Simulation summary

β-Si3N4(0001) with 6.0 NH2 and 6.0 NH per nm², C atom (in a molecule with no bond to the surface; bonded to 3 H and N; one of 4 alike) of intact adsorbed Zr(NEtMe)4, coverage 0.67 per nm² / r2SCAN+rVV10 / minimum C–H bond length 1.09 angstrom / C-H bond length (max) 1.10 angstrom / bond distance R(C–N) 1.45 angstrom / Δz above the uppermost heavy atom of the adsorbate-free surface 2.4 angstrom
wurtzite-structure GaN containing 8.33 at.% zinc and 8.33 at.% zirconium relative to total cations, (0001) film, -2% biaxial strain, one Ga$_{40}$Zn$_{4}$Zr$_{4}$N$_{48}$ SQS, lowest-barrier unconstrained switching path found, 48 f.u. / HSE06 on r2SCAN+rVV10 geometries / computed VBM–CBM gap (at the transition state) 2.92 eV
2H-MoTe$_{2}$ (P63/mmc) with 6.25% of the Te atoms replaced by S (1.6×10²¹ cm⁻³), non-SOC calculation, bulk layered phase, ordered array of charge-neutral dopants, undoped lattice constants from r2SCAN+rVV10 / r2SCAN on r2SCAN+rVV10 geometries (remark: not checked against measurements; the conduction band edge is ill-defined) / doping-induced shift of the lowest level of the split conduction band edge -0.051 eV / spectral weight (split conduction band edge, lowest level) 36 % / change in energy on doping of the second-lowest level arising from the conduction band edge splitting 0.094 eV / CB-edge spectral weight in the 2nd-lowest split level 58 %
(0001)-oriented α-Al$_{2}$O$_{3}$ with a hydroxylated surface (15.3 bridging OH sites/nm²), band of the bend of OH bonded to two Al and Hf (the lower in wavenumber of 2 such; 2 modes per cell) at the reacting site after the step O-H* + HfBr4 → O-HfBr3* + HBr, cell area 1.4 nm² / rev-vdW-DF2 (remark: not checked against measurements; the product may have lower forms) / infrared intensity per cell for polarization perpendicular to the surface 15 km/mol
In-Zn-O in the amorphous phase (In:Zn at. ratio 1:3), O atom (bonded to 1 In and 3 Zn; 3.48 Å from the defect) at an O vacancy holding one H (charge +1; as H on metal; the missing O was bonded to 1 In and 3 Zn; nearest metals In at 1.8 Å, Zn at 2.1 Å, Zn at 2.2 Å, Zn at 2.2 Å and In at 3.3 Å) / r²SCAN (remark: not checked against measurements; a learned potential made the glass; without the cell's charged background, about 0.2 eV higher per unit of positive charge; with the core hole its sign may differ) / O 1s BE shift (initial state only) vs. mean O BE of the defect-free film 0.02 eV / initial-state ΔBE(O 1s) vs. the same atom without the defect 0.20 eV
transfer of one hydrogen atom from HCOOH* to the surface, leaving HCOO*, on Ir(111) initially covered with 1.2 EtCp groups/nm², surface cell area 1.61 nm² / harmonic transition-state theory on optB88-vdW//rev-vdW-DF2 (remark: the same calculation in rev-vdW-DF2 missed its lab check on clean surfaces' barriers; any barrier to entering the layer is left out) / log10 of the reactive uptake coefficient at 300 °C, excluding site blocking by the layer 0.0
4H-SiC(0001) passivated by one H per top Si atom, reaction Si-H* + InMe3 → Si-InMe2* + CH4 (ligand exchange on a hydrogen-ended surface), 0.98 nm² supercell / r2SCAN+rVV10 (remark: on the hexagonally stacked one of this polytype's two terraces) / TS bond length of the new H-C bond 1.61 angstrom / TS bond length of the new In-Si bond 3.22 angstrom / saddle-point distance R(Si···H) of the bond broken in the reaction 1.98 angstrom / saddle-point distance R(In···C) of the bond broken in the reaction 2.37 angstrom / lower bound for the imaginary frequency ν‡ at the saddle point 1355 cm⁻¹
a-InGaZnO (In:Ga:Zn = 1:2:1), Zn atom (bonded to 3 O; to 4 O without the defect; 3.84 Å from the defect) at an O vacancy (charge 0; the missing O was bonded to 1 In and 2 Ga; nearest metals Ga at 1.6 Å, Ga at 1.6 Å, In at 2.9 Å, Ga at 3.1 Å and Zn at 3.1 Å) / r²SCAN (remark: not checked against measurements; a learned potential made the glass; with the core hole its sign may differ) / Zn 1s BE shift (initial state only) vs. mean Zn BE of the defect-free film 0.08 eV / initial-state ΔBE(Zn 1s) vs. the same atom without the defect 0.09 eV
a-InGaZnO (In:Ga:Zn = 2:1:3), O atom (neighbours Zn at 1.93 Å (which has 4 O), Zn at 2.01 Å (3 O), Ga at 2.02 Å (4 O), Zn at 2.02 Å (4 O); 2.64 Å from the defect) at an O vacancy (charge 0; the missing O was bonded to 2 In, 1 Ga and 1 Zn; nearest metals In at 1.7 Å, Zn at 1.9 Å, Ga at 2.1 Å, In at 2.7 Å and Zn at 3.7 Å) / LAK with a full core hole on r2SCAN geometries (remark: such values missed their lab check; a learned potential made the glass) / ΔE$_{onset}$ (O K-edge XAS, relative to the same atom without the defect) -0.52 eV / defect-induced shift of the same atom's O K-edge absorption centroid 0.02 eV
reaction AlH(dmap)* → Al(dmap)* + H* on Al-terminated Ni2Al3(10-11), dmap: 1-dimethylamino-2-propoxide / r2SCAN+rVV10//rev-vdW-DF2 (remark: the same calculation in rev-vdW-DF2 missed its lab check) / E$_{TS}$ − E$_{IS}$, with the adsorbed reactant as initial state 0.55 eV
Si$_{3}$N$_{4}$/Al$_{0.25}$Ga$_{0.75}$N (polar faces), Si atom (bonded to 1 H at 1.42 Å and 3 N at 1.75 to 1.78 Å; bonded to the added H; 5.7 Å into the amorphous Si3N4 from the interface at the metal face (0001) of Al0.25Ga0.75N) at interstitial H (charge -1; 5.4 Å into the amorphous Si3N4 from the interface at the N face (000-1) of Al0.25Ga0.75N) in a stack / PBEsol ΔSCF on HSE06 geometries (remark: atoms' shifts narrowly missed their lab check; one small model of the interface; includes a wider rearrangement of the stack; the frozen core made Si's shifts 12% too large in test molecules) / defect-induced shift in the Si 2p binding energy of the same atom -1.28 eV / Si 2p core-level shift in the initial-state approximation, with respect to the same atom in the absence of the defect -1.35 eV / final-state relaxation contribution to the Si 2p BE shift vs. the same atom with no defect 0.07 eV
reaction ZrBr$_{4}$* + AlI$_{3}$* → AlBrI$_{3}$* + ZrBr$_{3}$* on Al-terminated D023-ZrAl$_{3}$(110) / harmonic transition-state theory on r2SCAN+rVV10//rev-vdW-DF2 (remark: the same calculation in rev-vdW-DF2 missed its lab check on barriers; further bonds break past the saddle) / common logarithm of the rate constant of the forward reaction in s⁻¹ per site, at 200 °C and unit coverages -5.8 / common logarithm of the rate constant of the forward reaction in s⁻¹ per site, at 300 °C and unit coverages -2.4 / common logarithm of the rate constant of the forward reaction in s⁻¹ per site, at 400 °C and unit coverages -0.1 / base-10 logarithm of the per-site reverse rate constant in s⁻¹ at 300 °C and unit coverages 11.1
fragmentation of surface-bound Al(CH$_{3}$CH(CH$_{2}$)CH$_{3}$)3F into Al(CH$_{3}$CH(CH$_{2}$)CH$_{3}$)2F and CH$_{3}$CH(CH$_{2}$)CH$_{3}$ adsorbates on the (110) face of IrAl with a mixed aluminum–iridium top layer / rev-vdW-DF2 (remark: this method missed its lab check; a bond is so stretched that an adsorbate may be little more than its pieces; the path may not begin at the reactant's pose; DFT didn't follow the whole path) / E$_{TS}$ − E$_{IS}$, with the adsorbed reactant as initial state 0.65 eV
AlAs (F-43m) with Si on 1.56% of the Al sites (3.4×10²⁰ cm⁻³), periodic array of neutral dopants, at the undoped r2SCAN lattice, no spin-orbit coupling / r²SCAN (remark: not checked against measurements) / ratio of free-electron concentration to dopant concentration 1
Ge(100)-2×1 with the dangling bond of every dimer atom saturated by one H, etch step (*Ge)2(*GeH)GeI + HI(g) → (*Ge)2GeI2 + *GeH2 (HI breaking the Ge-Ge dimer bond), 1.28 nm² surface cell / r2SCAN+rVV10 (remark: its k-points omit Γ, so the gap may be too wide) / E$_{HOMO}$ (slab, before reaction, vs. vacuum) -5.19 eV / E$_{LUMO}$ (slab, before reaction, vs. vacuum) -3.80 eV / E$_{HOMO}$ − E$_{vac}$ of the slab (after the step, any gaseous product desorbed) -5.18 eV / lowest unoccupied eigenvalue of the reacted slab, referenced to the vacuum level, with no gas-phase products present -3.69 eV
In-Zn-O in the amorphous phase (In:Zn at. ratio 1:2), O atom (bonded to 2 In and 2 Zn at 1.95 to 2.31 Å), pristine structure from quench run 3 / LAK on r2SCAN geometries (remark: such values missed their lab check; a learned potential made the glass) / nuclear quadrupole coupling constant C_Q of ¹⁷O 2.40 MHz